yttrium tantalum germanide (YTa<sub>2</sub>Ge<sub>2</sub>) in I4/mmm by MACE-MPA-0 (machine-learned potential) → elastic constant C44 71.14 GPa, Poisson's ratio (Hill average) 0.371